## slab of Pca2_1 Hf0.5Zr0.5O2(001) in contact on both sides with the Si face of short-circuited CoSi2(001) electrodes, 8 cation planes thick, ordered alloy, fluorite-type CoSi2 strained to fit the film, abrupt single-domain model, polarization counted from cubic fluorite, with 1/2 O removed and 1/2 N added for each outermost cation at its top interface, polarized away from the top interface, at the interface that the polarization points away from
r2SCAN+rVV10 results
remark: not checked against measurements; the electrode is strained by up to 5.1%
N_contacts/A for Hf(film)–Si(electrode): 11.4 per nm²
smallest interatomic separation between film-side Hf and electrode-side Si: 2.88 angstrom
average Hf(film)–Si(electrode) bond length: 3.20 angstrom
N_contacts/A for Zr(film)–Si(electrode): 11.4 per nm²
smallest interatomic separation between film-side Zr and electrode-side Si: 3.00 angstrom
average Zr(film)–Si(electrode) bond length: 3.21 angstrom